Simulation summary

At the DFT (PBEsol) level, Bi2O6RuV (P4/mmm) (pressure: 12 GPa) shows a relative change in volume ΔV/V0 of -5.056 %.

According to r2SCAN meta-GGA, D023 hafnium trialuminide (pressure: 2.5 GPa) has a relative change in volume ΔV/V0 of -2.053 %.

According to DFT (PBEsol), C2Ge2Si3Zr (R3m) (pressure: 10 GPa) has a relative change in volume ΔV/V0 of -6.833 %.

At the DFT (PBEsol) level, O5VW (I4mm) (pressure: 3 GPa) shows a relative change in volume ΔV/V0 of -2.129 %.

According to DFT (PBEsol), KLiTa2O6 (R32) (at 2 GPa) has a relative change in volume ΔV/V0 of -1.477 %.

According to DFT (PBEsol), 4H-silicon carbide (pressure: 3 GPa) has a relative change in volume ΔV/V0 of -1.305 %.

At the DFT (PBEsol) level, D022 Ni3V (pressure: 6 GPa) shows a relative change in volume ΔV/V0 of -2.330 %.

According to r2SCAN meta-GGA, Cu3Ni3Sn2 (R3m) (pressure: 3 GPa) has a relative change in volume ΔV/V0 of -1.819 %.

According to DFT (PBEsol), BiFeO3 (R3m) (at 12 GPa) has a relative change in volume ΔV/V0 of -9.602 %.

At the PBE+D3(BJ) level, AsIW (P-6m2) (pressure: 2 GPa) shows a relative change in volume ΔV/V0 of -2.320 %.

At the DFT (PBEsol) level, HfN2Zr (P4/mmm) (pressure: 3 GPa) shows a relative change in volume ΔV/V0 of -1.042 %.

At the DFT (PBEsol) level, CuOSbSe (R3m) (pressure: 8 GPa) shows a relative change in volume ΔV/V0 of -8.362 %.

According to DFT (PBE), MgMnSe2 (P-4m2) (at 0.5 GPa) has a relative change in volume ΔV/V0 of -1.052 %.

At the r2SCAN meta-GGA level, β-Fe2O5P (pressure: 2.5 GPa) shows a relative change in volume ΔV/V0 of -1.365 %.

According to rev-vdW-DF2, Mn2PBr (R3m) (at 6 GPa) has a relative change in volume ΔV/V0 of -12.18 %.

According to DFT (PBEsol), AlGaIn2S6 (P-6m2) (pressure: 1 GPa) has a relative change in volume ΔV/V0 of -1.170 %.

According to PBE+D3(BJ), HgBi2TiO6 (P4mm) (at 4 GPa) has a relative change in volume ΔV/V0 of -5.075 %.

At the DFT (PBE) level, MgO6Zn5 (R3) (pressure: 4 GPa) shows a relative change in volume ΔV/V0 of -2.894 %.

According to r2SCAN meta-GGA, Al2BN3 (P63mc) (at 12 GPa) has a relative change in volume ΔV/V0 of -4.491 %.

According to DFT (PBEsol), SiO2 (I4/mmm) (at 6 GPa) has a relative change in volume ΔV/V0 of -4.223 %.

According to r2SCAN meta-GGA, thallium bismuth selenide (R-3m) (pressure: 6 GPa) has a relative change in volume ΔV/V0 of -10.88 %.

At the r2SCAN meta-GGA level, AgAsSe2 (R-3m) (at 2 GPa) shows a relative change in volume ΔV/V0 of -2.586 %.

According to DFT (PBE), GaO4SrY (I4mm) (pressure: 8 GPa) has a relative change in volume ΔV/V0 of -4.997 %.

According to DFT (PBEsol), MoN2V (P4/mmm) (pressure: 10 GPa) has a relative change in volume ΔV/V0 of -2.649 %.